Calculated properties

When a surface Ir atom (bonded to 9 Ir, and to C and Mo of the adsorbate; 0.2 Å above the adsorbate-free surface's top heavy atom) beside reacted Mo(CO)6 (split into C4MoO4 (on Ir) and 2 × CO (on Ir)) on pristine iridium (111) substrate (θ = 0.98 nm⁻²) is calculated with r²SCAN ΔSCF on r²SCAN+rVV10 geometries (remark: its lab check passed, but had no case like this; other products may be lower), the core-level Ir 4f7/2 binding energy (from the Fermi level, calibrated to one measured line) is 60.64 eV, the core-level Ir 4f7/2 binding-energy shift (relative to the substrate's own line) is -0.17 eV, the initial-state part of the Ir 4f7/2 shift (relative to the substrate's own line) is -0.36 eV and the final-state (screening) part of the Ir 4f7/2 shift (relative to the substrate's own line) is 0.19 eV.